First-principles data

amorphous In-Ga-Zn-O (In:Ga:Zn = 1:1:2), O atom (bonded to 1 In, 1 Ga and 1 Zn at 1.86 to 2.10 Å), defect-free quenched configuration #3 | DFT (r2SCAN) (remark: such values missed their lab check; a learned potential made the glass) | ¹⁷O C_Q 4.69 MHz | asymmetry parameter η of the electric field gradient tensor 0.46